Calculated properties

Q: What does r2SCAN meta-GGA give for C on N's site next to Mg on B's site in BN (F-43m) (charge -1, C3v symmetry)?
A: The mean C–B distance (defect C to 3 B neighbours) is 1.529 angstrom and the total spin magnetic moment is 1 μ_B.